With HSE06@PBE, we obtain for Sr$_3$O$_2$Se (P$\bar{3}$m1) (in the Sr$_3$O$_2$S lattice) a computed smallest direct gap of 3.091 eV.
With GGA-PBEsol, we obtain for Ag$_2$H$_2$OTe (Pm) a lowest optical phonon at the zone centre (negative if imaginary) of -29.92 cm⁻¹.
Calculations on V3Ti2Ge3 (P63/mcm) with GGA-PBEsol yield a density of states within about 0.4 eV of the Fermi level of 0.914 states/eV per atom, a spin polarisation near the Fermi level of 11.24 % and a largest spin moment on one atom of 0.695 μB.
With GGA-PBE, we obtain for a sheet of MoSeTe an ionization energy of 5.03 eV.
Calculations on MnS (P6$_3$/mmc) (uniaxial strain ∥ [0001]: -2.4%) with PET-OMat-S (machine-learned potential) yield an energy relative to the unstrained cell of 2.630 meV/atom and a uniaxial stress, positive in tension of -2.789 GPa.
Calculations on CoSi (F$\bar{4}$3m) with WC yield a density of states within about 0.2 eV of the Fermi level of 0.518 states/eV per atom and a mean Fermi velocity of 5.611 10⁵ m/s.
With r2SCAN meta-GGA, we obtain for SnGe (P6$_3$mc) a volume of 28.7 Å³/atom.
With GGA-PBE, we obtain for HfSiO$_4$ (Fmmm) a mean electron effective mass of 0.76 m_e.